Simulation summary

Q: What does r²SCAN give for an O atom (bonded to 1 In and 3 Zn; 3.54 Å from the defect) at interstitial H (charge -1; as a hydroxyl; nearest metals Zn at 2.5 Å, Zn at 2.7 Å, In at 2.8 Å, Zn at 2.8 Å and In at 3.1 Å) in amorphous indium-zinc oxide (1:2 In:Zn) (remark: not checked against measurements; a learned potential made the glass; it may ionize in a larger cell; metals trap two of the electrons, and in HSE06 such forms are almost never as stable as charge +1; includes a lasting rearrangement of the glass; without the cell's charged background, about 0.2 eV higher per unit of positive charge; with the core hole its sign may differ)?
A: The initial-state O 1s binding-energy shift (relative to its element's mean in the defect-free film) is 0.27 eV and the initial-state O 1s binding-energy shift (relative to the same atom without the defect) is 0.06 eV.